Calculated properties

PBEsol gives GeHf2O6 in C222, orthorhombic (+1% biaxial strain in the (100) plane) a strain energy of 1.093 meV/atom and a direction-averaged in-plane stress σ_ip (positive for tension) of 0.820 GPa.
PET-OMAD-S (machine-learned potential) predicts that InGaAlN3 in Cm (+3.38% shear strain between [001] and [010]) has a strain energy of 3.869 meV/atom and a tangential stress of 2.956 GPa.
PET-MAD-S 1.6 (machine-learned potential) predicts that MoCo2B4 in Immm (+1.5% biaxial strain in the (010) plane) has a strain energy of 6.645 meV/atom and a direction-averaged in-plane stress σ_ip (positive for tension) of 8.690 GPa.
revPBE+D3 predicts that AlGaN2 in R-3m, rhombohedral (-2% biaxial strain in the (0001) plane) has a strain energy of 14.77 meV/atom and a direction-averaged in-plane stress σ_ip (positive for tension) of -13.89 GPa.
PBE predicts that zinc-blende gallium monoarsenide (-0.8% uniaxial strain along [110]) has a strain energy of 0.498 meV/atom and a uniaxial normal stress (compression negative) of -0.845 GPa.
MACE-MPA-0 (machine-learned potential) predicts that Ge3Si2Sn in P3m1, trigonal (-1.5% uniaxial strain along [1-100], other dimensions held) has a strain energy of 2.000 meV/atom and a uniaxial normal stress (compression negative) of -1.776 GPa.
PBE+D3 predicts that K2SnTe3 in Cmce (-1.5% biaxial strain in the (010) plane) has a strain energy of 1.885 meV/atom and a direction-averaged in-plane stress σ_ip (positive for tension) of -0.569 GPa.
PBEsol predicts that an isolated sheet of Ge2SSe (+2% uniaxial strain in its plane, at right angles to a shortest lattice vector, other dimensions held) has a strain energy of 1.286 meV/atom and a 2D uniaxial stress σ (positive in tension) of 0.511 N/m.
MACE-MPA-0 (machine-learned potential) predicts that Sr3Ru2O7 in I4/mmm (+1% uniaxial strain along [100]) has a strain energy of 0.470 meV/atom and a uniaxial normal stress (compression negative) of 1.101 GPa.
MACE-MPA-0+D3(BJ) (machine-learned potential) gives trigonal Se in P3221 (-3.6% biaxial strain in the (0001) plane, other dimensions held) (remark: doubtful: it relaxed to a cell whose proportions differ from the given one's by over 8%) a strain energy of 9.185 meV/atom and a direction-averaged in-plane stress σ_ip (positive for tension) of -1.498 GPa.
LDA predicts that Hg4MgSeTe4 in I-4 (+1.5% uniaxial strain along [110], other dimensions held) has a strain energy of 1.420 meV/atom and a uniaxial normal stress (compression negative) of 0.934 GPa.
PET-MAD-S 1.6 (machine-learned potential) gives InN2Sc in R-3m, rhombohedral (+1.6% uniaxial strain along [0001]) a strain energy of 3.348 meV/atom and a uniaxial normal stress (compression negative) of 5.526 GPa.
MACE-MPA-0 (machine-learned potential) predicts that ilmenite FeO3Ti in R-3, rhombohedral (-2.4% biaxial strain in the (0001) plane) has a strain energy of 11.52 meV/atom and a direction-averaged in-plane stress σ_ip (positive for tension) of -6.916 GPa.
GFN1-xTB (tight binding) predicts that As4Ga5P in R3m, rhombohedral (-1% biaxial strain in the (0001) plane) has a strain energy of 1.935 meV/atom and a direction-averaged in-plane stress σ_ip (positive for tension) of -1.324 GPa.
PET-OMAD-S (machine-learned potential) predicts that B2 LaMg (-3% biaxial strain in the (001) plane) has a strain energy of -1.139 meV/atom and a direction-averaged in-plane stress σ_ip (positive for tension) of 0.076 GPa.
PBE+D3(BJ) gives barium boride (BaB6) in Pm-3m, cubic (-3.6% biaxial strain in the (110) plane) a strain energy of 35.01 meV/atom and a direction-averaged in-plane stress σ_ip (positive for tension) of -15.17 GPa.